Computed values

At the HSE06 level, H_i-O_i in diamond-cubic Ge (remark: at or just beyond a band edge in HSE06) shows a trap level Et − Ev (1+/1-) of 0.79 eV and a trap depth Ec − Et (1+/1-) of -0.04 eV.